Computed values

Compound; Case; Theory; Remark; ETS − EIS, with the reactants adsorbed separately as the initial state [eV]
the reaction IrCp(CO)2* + H* → Ir(CO)2* + CpH* on Ir(100); -; rev-vdW-DF2; "this method missed its lab check; an adsorbate's ring lies on the surface, and has nearly left its metal; the path may rise further; only an estimate, as no saddle converged"; 1.13
the reaction MoO2(acac)2* + O* → MoO2(CH3C(O)CC(CH3)O)(acac)* + OH* on Mo(110) precovered with 9.1 O per nm²; 1.75 nm² cell, acac: acetylacetonate; r²SCAN+rVV10//rev-vdW-DF2; the same calculation in rev-vdW-DF2 missed its lab check on clean surfaces' barriers; 1.70
the reaction MoI4* + H* → MoI3* + HI* on Si-terminated tetragonal MoSi2(112) precovered with 7.3 H per nm²; 1.24 nm² cell; rev-vdW-DF2; "this method missed its lab check on clean surfaces' barriers; the surface itself rearranges; the layer rearranges into a higher form than its reference, and a lower one may exist; it may split as it lands; only an estimate, as no saddle converged"; 2.08
ALD surface step Rh(CH2CHCH2)3* + H* → Rh(CH2CHCH2)2* + CH3CHCH2* on Rh(111) with 5.1 nm⁻² of preadsorbed H; surface cell area 1.57 nm²; optB88-vdW//rev-vdW-DF2; "the same calculation in rev-vdW-DF2 missed its lab check on clean surfaces' barriers; a lower path, on which other bonds change too, may exist; the path may rise further; only an estimate, as no saddle converged"; 0.43